Simulation summary

[r2SCAN meta-GGA] Mg3Ba2F10 (C2/m), for T = 300 K: κL along a = 1.8 W/(m K), lattice thermal conductivity along the b axis = 1.8 W/(m K), lattice thermal conductivity along the c axis = 1.4 W/(m K)